Simulation summary

Crystal, Symmetry, System, Functional, Remark, Result
rhombohedral-stacked WS2 bilayer in the AbA BcB configuration, -, "sites lettered from the bottom, anions in capitals, in an applied vertical field D/ε0, positive upward, atoms held fixed, steps are vacuum above minus below, without the applied field's own drop", r2SCAN+rVV10, not checked against measurements, "electrostatic potential difference at -2 V/nm (above minus below, excluding the applied field's own drop) -2088.5 mV; electrostatic potential difference at -1 V/nm (above minus below, excluding the applied field's own drop) -1070.7 mV; electrostatic potential difference at -0.4 V/nm (above minus below, excluding the applied field's own drop) -460.3 mV; electrostatic potential difference at 0 V/nm (above minus below, excluding the applied field's own drop) -53.2 mV; electrostatic potential difference at 0.4 V/nm (above minus below, excluding the applied field's own drop) 353.9 mV; electrostatic potential difference at 1 V/nm (above minus below, excluding the applied field's own drop) 964.2 mV"
amorphous Si3N4 surface with 4.3 NH2 nm⁻² and 4.3 NH nm⁻², -, "tricarbonyl(1,3-cyclohexadiene)ruthenium adsorbed on a full inhibitor layer of acetylacetone (enol) (bound by Hacac + NH2* → C5H7O2* + NH3; 3.4 per nm²), less one molecule per cell,, 1.16 nm² cell, gas at 10 Pa", transition-state theory on HSE06-D3(BJ)//r2SCAN+rVV10, not checked against measurements; one patch of a glass that a learned potential made; the slab has a lower form; with estimated vibrations, "log10 θeq of the intact molecule at 250 °C, neglecting reactions -7.7"
clean Si(100)-p(2×2) with buckled dimers, -, "C atom (in CH3; bonded to 3 H, and to Si of the surface) of reacted AlMeCl2 (split into AlCl2 (on Si) and CH3 (on Si)), coverage 0.85 per nm²", r2SCAN on r2SCAN+rVV10 geometries, other products may be lower, "ground-state partial charge on C from Bader analysis -0.62 e; C Bader charge (core-hole state, incl. hole charge) -1.40 e; core-hole-induced increase in the adsorbate's Bader electron count (overestimates CT) 0.25"
Si28B6P4O75 model of BPSG with three B and two P for every 14 Si, -, "one Xe atom, at one cell's bottleneck, in a ring of 5 Si, 2 B and 7 O atoms, centred 2.01 Å from the nearest atom of the undisturbed glass, closest contact Xe to O 2.71 Å", r2SCAN on r2SCAN+rVV10 geometries, not checked against measurements; the glass is a bond-switching model; bonds of the glass change; counted from a lower form of the glass, "permeation barrier (highest point on the lowest-barrier path through the glass, relative to the free gas) 3.88 eV; overall diffusion barrier along the optimal minimum-energy path (MEP) through the glass, referenced to the lowest-energy site 3.62 eV"
As substituting for Si at the coincidence interface of tetragonal MoSi2(110) with β-Si3N4(0001), -, "substituting on the most compressed Si site, one solute atom per 0.53 nm², matched at 3:1 surface cells, rotated by 29.9°, Si3N4 strained by 3.1% and 2.8%", DFT (r2SCAN), "not checked against measurements; an idealized interface, with no sites tried inside the Si3N4", E_seg vs. substitutional solute in bulk MoSi2 (E_seg < 0: segregation favored) 0.15 eV
wurtzite GaN with 50% Sc on the cation sublattice, -, "(0001) film at +3% biaxial strain, one quasi-random Ga24Sc24N48 cell, lowest unconstrained path found for polarization reversal in 48 formula units", DFT (PBEsol), not checked against measurements, barrier height for polarization switching 28.5 meV per formula unit
amorphous InGaZnO4 of low density (5.24 g/cm³), -, "In atom (bonded to 5 O; 3.96 Å from the defect) at an O vacancy holding one H (charge -1; as H on metal; the missing O was bonded to 1 In, 1 Ga and 1 Zn; nearest metals In at 1.5 Å, Ga at 1.7 Å, Zn at 1.9 Å, Zn at 3.4 Å and Zn at 3.4 Å)", DFT (r2SCAN), "such values missed their lab check, which had only other elements; a learned potential made the glass; metals trap two of the electrons, and in HSE06 such forms are almost never as stable as charge +1", C_Q (e²qQ/h) of ¹¹⁵In -162 MHz; asymmetry parameter η of the electric field gradient tensor 0.82
the reaction Ir(CH2CHCH2)2(CH2CHCH)* → Ir(CH2CHCH2)2* + CH2CHCH* on Ir(111), -, -, harmonic transition-state theory on RPBE//rev-vdW-DF2, -, log10(kf/s⁻¹) at 200 °C 11.9; log10(kf/s⁻¹) at 300 °C 12.3; log10(kf/s⁻¹) at 400 °C 12.5; base-10 logarithm of the per-site reverse rate constant in s⁻¹ at 300 °C and unit coverages 5.1
amorphous In-Ga-Zn oxide (In:Ga:Zn = 1:3:2), -, "O atom (neighbours Ga at 1.88 Å (which has 4 O), Ga at 1.98 Å (4 O), Zn at 2.03 Å (4 O); 2.73 Å from the defect) at interstitial H (charge -1; as H on metal; nearest metals Ga at 1.6 Å, Zn at 2.0 Å, Ga at 2.6 Å, Ga at 2.9 Å and Ga at 3.0 Å)", HSE06 on r2SCAN geometries, such values missed their lab check; a learned potential made the glass; usually not the lowest form at this charge, ¹⁷O quadrupole coupling C_Q (eQV_zz/h) 5.21 MHz; asymmetry parameter η of the electric field gradient tensor 0.81
α-cristobalite SiO2(101) with 4.9 single silanols per nm², -, "reaction O-GaMe2* + H → O-GaMe(CH2)* + H2 (hydrogen abstraction by a radical; following O-H* + GaMe3 → O-GaMe2* + CH4; the grafted Ga is bonded to one O and one OH of the surface), 1.63 nm² cell", RPBE//r2SCAN+rVV10, not checked against measurements, "final-state energy with the by-product desorbed, referenced to the isolated reactants -0.14 eV; reaction energy from isolated reactants to adsorbed products (before desorption) -0.10 eV; energy required to desorb the gaseous product -0.04 eV"
amorphous InGaZnO_x (In/Ga/Zn molar ratio 4/2/3), -, "In atom (bonded to 5 O at 2.04 to 2.26 Å), defect-free, quenched sample 1", LAK on r2SCAN geometries, "such values missed their lab check, which had only other elements; a learned potential made the glass", C_Q (e²qQ/h) of ¹¹⁵In -315 MHz
aqueous cleavage of the Si-O bond of Si(OH)3-OH by HF with H3PO4, -, "3 further explicit waters, etchant at 1 mol/L, its parts already together, associative path", ωB97M-V/C-PCM//B3LYP-D4, this method missed its lab check; the change with temperature is unreliable, common logarithm of the transition-state theory (TST) rate per bond per second with 1 molar pre-associated etchant at 80 °C 1.5; common logarithm of the transition-state theory (TST) rate per bond per second with 1 molar pre-associated etchant at 160 °C 1.7
Al3Os2, I4/mmm, "nitrogen displaced off-center from the aluminum lattice site, the 4e Al site", DFT (r2SCAN), another form has nearly the same energy, "ΔV_rel, 245-site supercell -2.2 Å3; nearest defect atom–Al distance 1.95 Å; off-centre displacement of the N defect atom from its site 1.11 Å; Q_Bader(N), defect atom -1.40 e"
amorphous In-Ga-Zn oxide (In:Ga:Zn = 1:1:4), -, "O atom (neighbours Zn at 1.91 Å (which has 3 O), Zn at 1.97 Å (4 O), Zn at 2.01 Å (4 O), Zn at 2.03 Å (3 O); 2.7 Å from the defect) at an O vacancy (charge +1; the missing O was bonded to 4 Zn; nearest metals Zn at 1.9 Å, Zn at 2.1 Å, Zn at 2.3 Å, Zn at 3.1 Å and In at 3.5 Å)", DFT (r2SCAN), a learned potential made the glass; this form is never the stable one in HSE06, s-orbital spin population in the atom's PAW sphere 0.010 electrons; spin-up minus spin-down p occupancy of the atom's PAW sphere 0.084 electrons
Ir (single atom) / free-standing pristine 1L InSe, -, -, rev-vdW-DF2 on r2SCAN+rVV10 geometries, the same calculation in r2SCAN+rVV10 missed its lab check, "adsorption energy at the most stable site, relative to the isolated atom (positive = bound) 5.68 eV; penetration transition-state energy vs. free atom -3.87 eV"
substitutional As on one Si site 0.4 Å below the Si-terminated NbSi2(10-12) surface, -, -, r2SCAN+rVV10 on rescaled rev-vdW-DF2 geometries, the same calculation in rev-vdW-DF2 missed its lab check on pure metals, E_form(As_Si) with respect to AsH3(g) − 3/2 H2(g) and solid Si -1.58 eV; segregation energy E_seg with respect to the same type of site at a depth of 4.1 Å (negative if this site is favoured) -1.18 eV
O interstitial in amorphous Ga-Zn-O (Ga:Zn = 1:5), -, "at a site where it rests at charge 0 as a peroxide ion, with O bonded to Zn at 1.93 Å, Zn at 2.08 Å, and O bonded to Zn at 1.94 Å, Zn at 1.98 Å, Fermi level at the conduction band minimum, against ½O2", DD-PBE0, "a learned potential made the glass; not checked against measurements, and a related check on crystals missed; one site in one model", energy required to form the defect in charge state 0 0.83 eV
gaseous HNiPr2, -, name: diisopropylamine, r2SCAN-D4//ωB97X-D3(BJ), -, AIE 7.45 eV
MgO, Fm-3m, Ga on Mg's site, DD-RSH-CAM, -, "d_min(Ga–O), q = +1 2.01 Å; Ga off-site displacement, q = +1 0.00 Å; d_min(Ga–O), q = -1 2.31 Å; Ga off-site displacement, q = -1 0.00 Å"
reaction Ni(acac)2(g) + 2 SiH3N(CH3)2(g) → NiSi2(s) + 2 CH3NCH2(g) + 3 C2H2(g) + 4 CO(g) + 8 H2(g), -, acac: acetylacetonate, RPBE//rev-vdW-DF2, "this method missed its lab check, putting depositions too far uphill", reaction energy from total electronic energies 13.05 eV; Gibbs free energy of reaction at 200 °C and 1 bar partial pressure of each gas 1.84 eV; Gibbs free energy of reaction at 300 °C and 1 bar partial pressure of each gas -0.10 eV; Gibbs free energy of reaction at 400 °C and 1 bar partial pressure of each gas -2.06 eV
BI adsorbate on Cu(111), -, -, r2SCAN+rVV10//rev-vdW-DF2, the same calculation in rev-vdW-DF2 missed its lab check, "formation energy relative to BH3(g), HI(g) and H2(g) -1.30 eV"
gas-phase reaction AlEt2Cl → AlHEtCl + C2H4, -, -, transition-state theory on ωB97M-V//PBE0-D3(BJ), not checked against measurements, log10 of the high-pressure-limit rate constant in s⁻¹ at 200 °C -3.0; log10 of the high-pressure-limit rate constant in s⁻¹ at 300 °C -0.2; log10 of the high-pressure-limit rate constant in s⁻¹ at 400 °C 1.8
amorphous InGaZnO_x (In/Ga/Zn molar ratio 5/1/6), -, "O atom (bonded to 2 In and 2 Zn; 3.68 Å from the defect) at an O vacancy holding one H (charge -1; as H on metal; the missing O was bonded to 2 In and 2 Zn; nearest metals Zn at 1.9 Å, In at 2.1 Å, In at 2.1 Å, Zn at 2.5 Å and In at 3.2 Å)", HSE06 on r2SCAN geometries, "such values missed their lab check; a learned potential made the glass; it may ionize in a larger cell; metals trap two of the electrons, and in HSE06 such forms are almost never as stable as charge +1", ¹⁷O quadrupole coupling C_Q (eQV_zz/h) 2.68 MHz
"splitting of the silicon–nitrogen bond of SiF2-NH in the SiF2NH(SiH2NH)2 ring, a molecular model of silicon nitride, through H3O⁺-mediated acid hydrolysis in water", -, "3 further explicit waters, etchant at 1 mol/L, associative path", r2SCAN-D4/SMD//B3LYP-D4, "this method missed its lab check; in ωB97M-V/SMD it lies below a neighboring minimum, so is no barrier from that side", "ΔG of TS2 vs. separated reactants (H transfer, 25 °C) 40.0 kJ mol⁻¹; Gibbs free energy of the fourth transition state (H transfer) relative to the separated reactants at 25 °C 15.6 kJ mol⁻¹; Gibbs energy of the sixth transition state relative to the separated reactants (2 H transfers, 25 °C) -11.2 kJ/mol"